First-principles data

InGa4N5 (I-4) | DFT-PBEsol | lowest zone-center optical phonon frequency (negative if imaginary): 156.0 cm-1
SnSi5C3Ge3 (P3m1) | DFT-PBE | near-Fermi-level density of states (DOS, window half-width ≈ 0.4 eV): 0.133 states/eV per atom
Bi2YGd (R-3m) | DFT-PBEsol (remark: doubtful: the average over energy may be far from the value at the Fermi level itself, and can even change the other way) | near-Fermi-level density of states (DOS, window half-width ≈ 0.2 eV): 0.240 states/eV per atom | Fermi-surface average of v_F: 3.616 10⁵ m/s | spin polarization P close to the Fermi level: -30.01 %
ZnFeSSe (Cm), +1.6% (001) biaxial strain | vdW-DF-cx | calculated band-gap energy: 0.00 eV